First-principles data

- α-cristobalite SiO2(101) with a single-silanol density of 4.9 nm⁻², band of the antisymmetric C-H stretch of CH3 bonded to Si (6 modes per cell) at the reacting site before the step O-SiMe3* + AlMe2(OiPr) → O-AlMe(OiPr)* + SiMe4 (earlier: SiMe3(NMe2) binds at O-H and loses NMe2 as HNMe2), in-plane cell area of 1.6 nm²: DFT (PBEsol) mean length of the stretching bonds 1.104 Å